We ran r2SCAN on the (1 1 0) face of Heusler LiIrGa2 (6.4 Å film) and found that its nearest-neighbor distance averaged over all atoms is 2.569 angstrom, its slab thickness between the outermost nuclei is 4.860 angstrom and its shortest interatomic distance is 2.515 angstrom.
We ran SCAN on a C-for-N substitution (C(N)) (site 2 of 6) in In3GaAl2N6 (P1, No. 1) (1 in 12) and found that its computed largest Eg near the Fermi energy is 0.768 eV and its computed gap between the highest occupied and lowest unoccupied levels is 0.000 eV.